Simulation summary

MgCd$_3$O$_4$ in P-43m, No. 215, uniaxial [110] strain of +0.75%
functional: HSE
minimum optical phonon frequency ω$_{min}$ at the Γ point (imaginary modes negative): 86.12 cm-1